DFT results

crystal	space group	method	remark	total-energy difference E − E(ordered Pmmn) [meV atom⁻¹]
TeSeO4	C2	PBEsol+D3(BJ)	doubtful: it includes the strain energy of another functional's geometry	0.264